compound & system & functional & remark & result \\
\hline
second intermediate in the aqueous cleavage of the Si-Si bond of SiF-Si at a corner of a ten-atom cage cut from silicon and capped with H, as on a (111) face (a cluster model of silicon) by acid hydrolysis with H3O⁺ & 3 further explicit waters, etchant at 1 mol/L, associative path; at this point: with the bond broken and a new group on the center & B3LYP-D4/C-PCM & - & Si(central)–Si(leaving) bond length 4.116 Å; new-bond length d(Si–O) 1.662 Å; angle between the newly formed bond and the leaving-group bond 43 deg \\
TS2 of H$_2$O$_2$-mediated oxidation of the Si-Si bond in the SiH(SiH$_3$)$_2$-SiH$_3$ cluster (silicon model) in aqueous solution & 6 further explicit waters, etchant at 1 mol/L, multistep oxidation; at this point: Si-O forms, Si-Si breaks, O-O breaks and H transfer & B3LYP-D4/C-PCM & - & Si(central)–Si(leaving) bond length 2.471 Å; imaginary frequency magnitude 531 cm⁻¹; incipient Si–O bond length 2.559 Å; bond angle between the attacking and departing groups 42 deg \\
first intermediate in the aqueous cleavage of the Si-Si bond of SiF3-Si(SiH3)(GeH3)2 (a cluster model of SiGe) by HF2⁻ & 3 further explicit waters, etchant at 1 mol/L, associative path; at this point: adduct & B3LYP-D4/C-PCM & - & Si(central)–Si(leaving) bond length 2.345 Å \\
second intermediate in the aqueous cleavage of the Si-Si bond of SiH3-SiH3 (a cluster model of silicon) by F⁻ & 1 further explicit water, etchant at 1 mol/L, associative path; at this point: with the bond broken and a new group on the center & B3LYP-D4/C-PCM & - & Si(central)–Si(leaving) bond length 3.638 Å; new-bond length d(Si–F) 1.655 Å; angle between the newly formed bond and the leaving-group bond 168 deg \\
second transition state in the aqueous cleavage of the Si-Si bond of Si(OH)3-SiH2CH3 (a cluster model of carbon-doped silicon) by water & 3 further explicit waters, in pure water, associative path; at this point: Si-Si breaks and 4 H transfers & B3LYP-D4/C-PCM & - & Si(central)–Si(leaving) bond length 3.276 Å; imaginary frequency magnitude 130 cm⁻¹ \\
solvated second intermediate (INT2) in F⁻ cleavage of the Si-Si bond of cluster SiH(SiH$_3$)$_2$-SiH$_3$ (Si model) in aqueous solution & 3 further explicit waters, etchant at 1 mol/L, associative path; at this point: with the bond broken and a new group on the center & B3LYP-D4/C-PCM & - & Si(central)–Si(leaving) bond length 3.481 Å; new-bond length d(Si–F) 1.683 Å; angle between the newly formed bond and the leaving-group bond 162 deg \\
the first transition state in the aqueous cleavage of the Si-Si bond of Si(OH)2-Si on an edge of a ten-atom cage cut from silicon and capped with H, as on a (100) face (a cluster model of silicon) by F⁻ with NH4⁺ & 3 further explicit waters, etchant at 1 mol/L, its parts already together, associative path; at this point: Si-F forms & B3LYP-D4/C-PCM & - & Si(central)–Si(leaving) bond length 2.397 Å; imaginary frequency magnitude 142 cm⁻¹; incipient Si–F bond length 2.174 Å; bond angle between the attacking and departing groups 173 deg \\
the third transition state in the aqueous cleavage of the Si-Si bond of SiH2(NH2)-SiH3 (a cluster model of silicon-rich nitride) by HF2⁻ & 3 further explicit waters, etchant at 1 mol/L, associative path; at this point: Si-Si breaks & B3LYP-D4/C-PCM & - & Si(central)–Si(leaving) bond length 3.021 Å; imaginary frequency magnitude 110 cm⁻¹ \\
first intermediate in the aqueous cleavage of the Si-Si bond of SiF2-Si on an edge of a ten-atom cage cut from silicon and capped with H, as on a (100) face (a cluster model of silicon) by acid hydrolysis with H3O⁺ & 3 further explicit waters, etchant at 1 mol/L, associative path; at this point: adduct & B3LYP-D4/C-PCM & - & Si(central)–Si(leaving) bond length 2.351 Å; new-bond length d(Si–O) 2.052 Å; angle between the newly formed bond and the leaving-group bond 89 deg \\
second transition state in the aqueous cleavage of the Si-Si bond of SiH(OH)2-SiH3 (a cluster model of silicon) by HF with H3O⁺ & 3 further explicit waters, etchant at 1 mol/L, its parts already together, associative path; at this point: Si-Si breaks & B3LYP-D4/C-PCM & - & Si(central)–Si(leaving) bond length 3.244 Å; imaginary frequency magnitude 127 cm⁻¹ \\
gas-phase oxidative addition Ru(cymene) + Si2H6 → Ru(cymene)(SiH3)2 & cymene: p-cymene & ωB97X-D3(BJ) & a species has a lower, rearranged form; a species is a high-lying triplet, not what would really form & product-state d_Si–Si of the scissile bond after cleavage 2.83 Å; Mayer bond index of the former Si–Si bond in the product 0.30; interatomic distance of the shorter new Ru-Si bond in the product 2.36 Å; product Ru-Si Mayer bond order, shorter of the new bonds 0.86; longer new Ru-Si bond length in the product 2.38 Å; Mayer bond order, Ru–Si (longer new bond, product) 0.85 \\
transition state in the aqueous oxidation of the Si-Si bond of SiF2-Si on an edge of a ten-atom cage cut from silicon and capped with H, as on a (100) face (a cluster model of silicon) by ClO⁻ & 3 further explicit waters, etchant at 1 mol/L, one-step oxidation; at this point: 2 Si-O bonds form, Si-Si breaks and O-Cl breaks & B3LYP-D4/C-PCM & - & Si(central)–Si(leaving) bond length 2.356 Å; imaginary frequency magnitude 146 cm⁻¹; incipient Si–O bond length 2.408 Å; bond angle between the attacking and departing groups 77 deg \\
the second intermediate in the aqueous cleavage of the Si-Si bond of SiH(OH)2-SiH3 (a cluster model of silicon) by F⁻ with NH4⁺ & 3 further explicit waters, etchant at 1 mol/L, its parts already together, associative path; at this point: with the bond broken and a new group on the center & B3LYP-D4/C-PCM & - & Si(central)–Si(leaving) bond length 4.204 Å; new-bond length d(Si–F) 1.622 Å; angle between the newly formed bond and the leaving-group bond 148 deg \\
fourth intermediate in the aqueous cleavage of the Si-Si bond of SiF3-SiH2OH (a cluster model of silicon) by HF2⁻ & 3 further explicit waters, etchant at 1 mol/L, associative path; at this point: with the bond broken and a new group on the center & B3LYP-D4/C-PCM & - & Si(central)–Si(leaving) bond length 4.563 Å; new-bond length d(Si–O) 1.890 Å; angle between the newly formed bond and the leaving-group bond 84 deg \\
second intermediate in the aqueous cleavage of the Si-Si bond of SiF3-SiF3 (a cluster model of silicon) by OH⁻ & 3 further explicit waters, etchant at 1 mol/L, associative path; at this point: with the bond broken and a new group on the center & B3LYP-D4/C-PCM & - & Si(central)–Si(leaving) bond length 4.443 Å; new-bond length d(Si–O) 1.581 Å; angle between the newly formed bond and the leaving-group bond 79 deg \\
the second intermediate in the aqueous cleavage of the Si-Si bond of SiH2-Si on an edge of a ten-atom cage cut from silicon and capped with H, as on a (100) face (a cluster model of silicon) by HF2⁻ with NH4⁺ & 3 further explicit waters, etchant at 1 mol/L, its parts already together, associative path; at this point: with the bond broken and a new group on the center & B3LYP-D4/C-PCM & - & Si(central)–Si(leaving) bond length 6.359 Å; new-bond length d(Si–F) 1.653 Å; angle between the newly formed bond and the leaving-group bond 107 deg \\
second transition state in the aqueous oxidation of the Si-Si bond of Si(OH)3-SiH2PH2 (a cluster model of phosphorus-doped silicon) by peracetic acid & 3 further explicit waters, etchant at 1 mol/L, multistep oxidation; at this point: H transfer & B3LYP-D4/C-PCM & - & Si(central)–Si(leaving) bond length 2.370 Å; imaginary frequency magnitude 578 cm⁻¹ \\
second intermediate in the aqueous oxidation of the Si-Si bond of SiF3-SiH3 (a cluster model of silicon) by H2O2 with NH3 & 3 further explicit waters, etchant at 1 mol/L, its parts already together, multistep oxidation; at this point: adduct & B3LYP-D4/C-PCM & - & Si(central)–Si(leaving) bond length 2.361 Å; new-bond length d(Si–O) 1.766 Å; angle between the newly formed bond and the leaving-group bond 87 deg \\
the second intermediate in the aqueous cleavage of the Si-Si bond of SiF3-SiH(SiH3)2 (a cluster model of silicon) by F⁻ & 3 further explicit waters, etchant at 1 mol/L, associative path; at this point: adduct & B3LYP-D4/C-PCM & - & Si(central)–Si(leaving) bond length 2.401 Å; new-bond length d(Si–O) 2.000 Å; angle between the newly formed bond and the leaving-group bond 89 deg \\
intermediate in the aqueous oxidation of the Si-Si bond of SiH(OH)-Si on an edge of a ten-atom cage cut from silicon and capped with H, as on a (100) face (a cluster model of silicon) by H2O2 with F⁻ & 3 further explicit waters, etchant at 1 mol/L, its parts already together, multistep oxidation; at this point: adduct & B3LYP-D4/C-PCM & - & Si(central)–Si(leaving) bond length 2.386 Å \\
third transition structure on the aqueous OH⁻ pathway for Si-Si bond breaking in SiF$_3$-SiH$_2$OH as a cluster model of silicon & 3 further explicit waters, etchant at 1 mol/L, associative path; at this point: 3 H transfers & B3LYP-D4/C-PCM & - & Si(central)–Si(leaving) bond length 4.897 Å; imaginary frequency magnitude 813 cm⁻¹ \\
the transition state of the gas-phase addition MoOCl3 + Si2H6 → Mo(SiH3O)(SiH3)Cl3 & doublet path & ωB97X-V & - & breaking-bond distance r(Si–Si) 2.80 Å; Mayer bond order of the breaking Si-Si bond 0.41; d(Mo–Si) of the forming bond 2.63 Å; Mayer's bond order for the nascent molybdenum-silicon bond 0.67; d(Si–O) of the forming bond 2.09 Å; Mayer's bond order for the nascent silicon-oxygen bond 0.46 \\
first intermediate in the aqueous oxidation of the Si-Si bond of SiF3-SiF3 (a cluster model of silicon) by peracetic acid & 3 further explicit waters, etchant at 1 mol/L, multistep oxidation; at this point: with the bond whole & B3LYP-D4/C-PCM & - & Si(central)–Si(leaving) bond length 2.337 Å \\
fourth transition state in the aqueous cleavage of the Si-Si bond of SiF3-Si(SiH3)(GeH3)2 (a cluster model of SiGe) by F⁻ & 3 further explicit waters, etchant at 1 mol/L, associative path; at this point: H transfer & B3LYP-D4/C-PCM & - & Si(central)–Si(leaving) bond length 4.789 Å; imaginary frequency magnitude 289 cm⁻¹ \\
the second intermediate in the aqueous cleavage of the Si-Si bond of SiH3-SiH3 (a cluster model of silicon) by NH3 & 3 further explicit waters, etchant at 1 mol/L, direct path with no adduct; at this point: with the bond broken and a new group on the center & B3LYP-D4/C-PCM & - & Si(central)–Si(leaving) bond length 5.807 Å \\
second transition state in the aqueous oxidation of the Si-Si bond of SiH(SiH$_3$)$_2$-SiH$_3$ (a cluster model of silicon) by HO$_2$⁻ & 1 further explicit water, etchant at 1 mol/L, multistep oxidation; at this point: Si-O forms, Si-Si breaks and O-O breaks & B3LYP-D4/C-PCM & - & Si(central)–Si(leaving) bond length 2.514 Å; imaginary frequency magnitude 301 cm⁻¹; incipient Si–O bond length 2.592 Å; bond angle between the attacking and departing groups 40 deg \\
first transition state in the aqueous cleavage of the Si-Si bond of SiH(OH)-Si on an edge of a ten-atom cage cut from silicon and capped with H, as on a (100) face (a cluster model of silicon) by water (helped by NH3) & 3 further explicit waters, etchant at 1 mol/L, direct path with no adduct; at this point: Si-O forms, Si-Si breaks and H transfer & B3LYP-D4/C-PCM & - & Si(central)–Si(leaving) bond length 2.524 Å; imaginary frequency magnitude 835 cm⁻¹; incipient Si–O bond length 1.887 Å; bond angle between the attacking and departing groups 170 deg \\
intermediate in the aqueous oxidation of the Si-Si bond of SiF3-SiH(SiH3)2 (a cluster model of silicon) by peracetic acid & 3 further explicit waters, etchant at 1 mol/L, multistep oxidation; at this point: adduct & B3LYP-D4/C-PCM & - & Si(central)–Si(leaving) bond length 2.360 Å; new-bond length d(Si–O) 1.810 Å; angle between the newly formed bond and the leaving-group bond 85 deg \\
the first transition state in the aqueous cleavage of the Si-Si bond of SiHF-Si on an edge of a ten-atom cage cut from silicon and capped with H, as on a (100) face (a cluster model of silicon) by HF2⁻ with NH4⁺ & 3 further explicit waters, etchant at 1 mol/L, its parts already together, associative path; at this point: Si-F forms and H transfer & B3LYP-D4/C-PCM & - & Si(central)–Si(leaving) bond length 2.348 Å; imaginary frequency magnitude 80 cm⁻¹; incipient Si–F bond length 2.217 Å; bond angle between the attacking and departing groups 85 deg \\
first transition state in the aqueous oxidation of the Si-Si bond of SiH(OH)2-SiH3 (a cluster model of silicon) by peracetic acid with HF & 3 further explicit waters, etchant at 1 mol/L, its parts already together, multistep oxidation; at this point: Si-O forms and H transfer & B3LYP-D4/C-PCM & - & Si(central)–Si(leaving) bond length 2.343 Å; imaginary frequency magnitude 98 cm⁻¹; incipient Si–O bond length 2.182 Å; bond angle between the attacking and departing groups 84 deg \\
transition state in the aqueous cleavage of the Si-Si bond of SiH2-SiH2 in the ring SiH2(SiH2)4 (a cluster model of amorphous silicon) by HF & 3 further explicit waters, etchant at 1 mol/L, direct path with no adduct; at this point: Si-F forms, Si-Si breaks and 4 H transfers & B3LYP-D4/C-PCM & - & Si(central)–Si(leaving) bond length 3.311 Å; imaginary frequency magnitude 53 cm⁻¹; incipient Si–F bond length 1.679 Å; bond angle between the attacking and departing groups 174 deg \\
first transition state in the aqueous oxidation of the Si-Si bond of SiF-Si at a corner of a ten-atom cage cut from silicon and capped with H, as on a (111) face (a cluster model of silicon) by ClO⁻ & 3 further explicit waters, etchant at 1 mol/L, multistep oxidation; at this point: Si-O forms & B3LYP-D4/C-PCM & the vibrations don't confirm a saddle & Si(central)–Si(leaving) bond length 2.348 Å; imaginary frequency magnitude 20 cm⁻¹; incipient Si–O bond length 3.386 Å; bond angle between the attacking and departing groups 75 deg \\